Simulation summary

Q: What does r2SCAN+U give for CsTl2CeCl6 (No. 14)?
A: The theoretical E_g^dir is 2.17 eV and the theoretical band gap with SOC is 2.08 eV.

Task: estimate the r2SCAN+rVV10 result for Ba2Pd4InBi3 (No. 115).
Answer: resistivity × MFP, worst axis 42.1 ×10⁻¹⁶ Ω m²

Q: What does DFT (r2SCAN) give for Tb8CoGa3 (No. 186)?
A: The total moment (4f moments not included) is 0.00 μB per formula unit.

Task: estimate the r2SCAN+SOC result for Ba3B2S6 (No. 12).
Answer: energy separation of the spin-split valence bands 0.00 meV, valence-band linear Rashba/Dresselhaus spin-splitting coefficient 0.00 eV Å, magnitude of the conduction-band spin splitting 0.00 meV and coefficient α of the linear-in-k spin splitting in the conduction band 0.00 eV Å